{"formula": "Mn3Al3SiGe2", "sg": "Fmm2", "xc": "SevenNet-0 (machine-learned potential)", "volume [Å³ per atom]": 13.1}
{"formula": "HfZr2Sc3CoBi2", "sg": "Amm2", "xc": "r2SCAN+rVV10", "volume [Å³ per atom]": 21.7}
{"formula": "Zr2TiPd4Sb4", "sg": "I-42m", "xc": "PBEsol", "volume [Å³ per atom]": 21.8}
{"formula": "Ca2AsH", "sg": "P4/nmm", "xc": "r2SCAN+D3(BJ)", "volume [Å³ per atom]": 19.4}